* (001) cobalt metagermanate surface in C2/c, d_slab = 7.4 Å: DFT (PBEsol) highest spin moment of any atom 2.479 μ_B
* Ag2MnSbSe4 in Pmn21: HSE06 hybrid DFT (remark: doubtful: the cells may be in different spin or electronic states, so their differences needn't come from the stated change) highest spin moment of any atom 4.247 μ_B
* (110) Rh4CoNi5 surface in C2/m, d_slab = 10.5 Å: HSE06 hybrid DFT highest spin moment of any atom 2.343 μ_B
* MgMnTeO6 in P312: EV93 (remark: not the ground state) highest spin moment of any atom 2.742 μ_B
* MgV2Cl6 in C2/m: r2SCAN meta-GGA (remark: not the ground state) highest spin moment of any atom 2.621 μ_B
* FeB4 in P63/mmc: r2SCAN meta-GGA (remark: doubtful) highest spin moment of any atom 1.331 μ_B
* FeSO4F in C2/c, nickel atom occupying an iron lattice site (Ni_Fe), substituted fraction x = 1/4: DFT (PBEsol) (remark: not the ground state) highest spin moment of any atom 3.931 μ_B
* CrMoF6 in R-3, neutral molybdenum-on-chromium antisite (Mo_Cr), 32-atom supercell: r²SCANh highest spin moment of any atom 2.937 μ_B